transition-state theory on r2SCAN+rVV10 predicts that the reaction [C5H7O2]* + Hf(MeCp)2Me2 → Me* + [C5H7O2]Hf(MeCp)2Me* (Hf(MeCp)2Me2 = dimethylbis(methylcyclopentadienyl)hafnium) at a full inhibitor layer of acetylacetone (enol) (bound by Hacac + OH* → C5H7O2* + H2O; 3.3 per nm²) on amorphous HfO2 film surface with an areal OH density of 6.7/nm² (in-plane cell area 1.19 nm², pressure of the gas 10 Pa) (remark: not checked against measurements; from a constrained structure, not a true saddle; one patch of a glass that a learned potential made; with estimated vibrations) has an Arrhenius activation energy for reaction from the adsorbed state (250 °C) of 2.91 eV, a log10 of the prefactor of the reaction from the adsorbed state in s⁻¹ at 250 °C of 11.3, a log10 k_fwd (k_fwd in s⁻¹, adsorbed reactant) at 250 °C of -16.7 and a log10 of the reaction probability per impingement at T = 250 °C of -29.4.